Crystal  Space group  Method  Result
CrMgRh$_{14}$  P4/mmm  DFT (r2SCAN)  mean Bader charge on magnesium atoms 1.61 e; mean Bader charge on chromium atoms 1.01 e; mean Bader charge on rhodium atoms -0.19 e
C$_{12}$H$_{34}$Gd$_{2}$N$_{2}$O$_{26}$P$_{4}$  P-1  r²SCAN+rVV10  mean Bader charge on nitrogen atoms -1.08 e; mean Bader charge on hydrogen atoms 0.37 e; mean Bader charge on gadolinium atoms 2.32 e; mean Bader charge on carbon atoms 0.51 e; mean Bader charge on phosphorus atoms 3.69 e; mean Bader charge on oxygen atoms -1.38 e
La4RhPt  P21/m  DFT (r2SCAN)  mean Bader charge on lanthanum atoms 1.00 e; mean Bader charge on rhodium atoms -1.93 e; mean Bader charge on platinum atoms -2.06 e
BiCuNi  P4/nmm  DFT (r2SCAN)  mean Bader charge on nickel atoms -0.13 e; mean Bader charge on copper atoms -0.03 e; mean Bader charge on bismuth atoms 0.16 e
B$_{2}$Co$_{5}$GeSc$_{2}$  P4/mbm  DFT (r2SCAN)  mean Bader charge on scandium atoms 1.54 e; mean Bader charge on cobalt atoms -0.35 e; mean Bader charge on germanium atoms -0.20 e; mean Bader charge on boron atoms -0.57 e
AgRh$_{4}$Sb$_{3}$Sr$_{2}$  P-4m2  DFT (r2SCAN)  mean Bader charge on strontium atoms 1.42 e; mean Bader charge on rhodium atoms -0.69 e; mean Bader charge on silver atoms -0.14 e; mean Bader charge on antimony atoms 0.03 e
Fe$_{2}$V$_{3}$  P4/mmm  DFT (r2SCAN)  mean Bader charge on vanadium atoms 0.55 e; mean Bader charge on iron atoms -0.82 e
CaRh2PdB  P4/mmm  DFT (r2SCAN)  mean Bader charge on calcium atoms 1.35 e; mean Bader charge on rhodium atoms -0.45 e; mean Bader charge on palladium atoms -0.40 e; mean Bader charge on boron atoms -0.05 e
U2AsON  P3m1  DFT (r2SCAN)  mean Bader charge on uranium atoms 2.12 e; mean Bader charge on arsenic atoms -1.34 e; mean Bader charge on oxygen atoms -1.30 e; mean Bader charge on nitrogen atoms -1.59 e
SrCu2Al  R3m  DFT (r2SCAN)  mean Bader charge on strontium atoms 1.34 e; mean Bader charge on copper atoms -1.03 e; mean Bader charge on aluminum atoms 0.72 e
BaMg2Sn4  Immm  DFT (r2SCAN)  mean Bader charge on barium atoms 1.28 e; mean Bader charge on magnesium atoms 1.49 e; mean Bader charge on tin atoms -1.07 e
PdRhSn  P6$_{3}$/mmc  DFT (r2SCAN)  mean Bader charge on rhodium atoms -0.55 e; mean Bader charge on palladium atoms -0.26 e; mean Bader charge on tin atoms 0.80 e
Cu$_{2}$ScZr$_{2}$  P4/mbm  DFT (r2SCAN)  mean Bader charge on scandium atoms 1.21 e; mean Bader charge on zirconium atoms 1.07 e; mean Bader charge on copper atoms -1.68 e
As$_{2}$CuK$_{4}$Na  P6$_{3}$/mmc  r²SCAN+rVV10  mean Bader charge on potassium atoms 0.71 e; mean Bader charge on sodium atoms 0.80 e; mean Bader charge on copper atoms -0.42 e; mean Bader charge on arsenic atoms -1.62 e
BiCaO$_{6}$Sr$_{2}$  C2/m  DFT (r2SCAN)  mean Bader charge on strontium atoms 1.63 e; mean Bader charge on calcium atoms 1.58 e; mean Bader charge on bismuth atoms 2.61 e; mean Bader charge on oxygen atoms -1.24 e
α-NiS  P63/mmc  DFT (r2SCAN)  mean Bader charge on nickel atoms 0.81 e; mean Bader charge on sulfur atoms -0.81 e
AgCa$_{3}$Pd$_{2}$  Cmmm  DFT (r2SCAN)  mean Bader charge on calcium atoms 1.34 e; mean Bader charge on palladium atoms -1.46 e; mean Bader charge on silver atoms -1.09 e
Ba2Ag5GaAl4  Amm2  DFT (r2SCAN)  mean Bader charge on barium atoms 1.25 e; mean Bader charge on silver atoms -1.16 e; mean Bader charge on gallium atoms -0.77 e; mean Bader charge on aluminum atoms 1.02 e
Al$_{2}$CSc$_{6}$  Fm-3m  DFT (r2SCAN)  mean Bader charge on scandium atoms 1.31 e; mean Bader charge on aluminum atoms -2.34 e; mean Bader charge on carbon atoms -2.44 e
Ag$_{3}$Zn$_{2}$  Fdd2  DFT (r2SCAN)  mean Bader charge on silver atoms -0.19 e; mean Bader charge on zinc atoms 0.29 e
YMg5Ag  Cmcm  DFT (r2SCAN)  mean Bader charge on yttrium atoms 1.41 e; mean Bader charge on magnesium atoms 0.39 e; mean Bader charge on silver atoms -3.36 e
La4CO3  Cmmm  DFT (r2SCAN)  mean Bader charge on lanthanum atoms 1.62 e; mean Bader charge on carbon atoms -2.06 e; mean Bader charge on oxygen atoms -1.47 e
LaPdAlN  P4/nmm  DFT (r2SCAN)  mean Bader charge on lanthanum atoms 1.74 e; mean Bader charge on palladium atoms -1.63 e; mean Bader charge on aluminum atoms 1.94 e; mean Bader charge on nitrogen atoms -2.05 e
CaLaO$_{6}$V$_{2}$  Pm  r²SCAN+U  mean Bader charge on calcium atoms 1.61 e; mean Bader charge on lanthanum atoms 2.15 e; mean Bader charge on vanadium atoms 2.07 e; mean Bader charge on oxygen atoms -1.32 e